Calculated properties

## trigonal Bi2SbTe3 (space group P3m1), biaxial ε∥ = -1%, (0001) plane
PBE+D3(BJ) results
out-of-plane strain ε⊥ for the (0001) orientation: 1.122 %